Simulation summary

SnPtCa (10-11) surface [P-62m, hexagonal] by r2SCAN → specific surface energy 0.98 J/m2
NiSrO2 (11-20) surface [R-3, rhombohedral], NM calculation by r2SCAN → specific surface energy 0.54 J/m2
Al4Hg (0001) surface [R-3m, rhombohedral] by r2SCAN → specific surface energy 0.20 J/m2
K2ZrSnTe4 [P2/c], (011) surface by r2SCAN+rVV10 → specific surface energy 0.38 J/m2